Calculated properties

With r²SCAN, we obtain for NbO(AsO4) (space group Cc) a net moment of 0.00 μB/atom.